{"formula": "yttrium carbide (YC₈)", "sg": "P6/mmm", "xc": "GGA-PBEsol", "formation energy [eV/atom]": -0.05}
{"formula": "sodium yttrium indium chloride (NaYIn₂Cl₆)", "sg": "R3", "xc": "rev-vdW-DF2", "formation energy [eV/atom]": -1.79}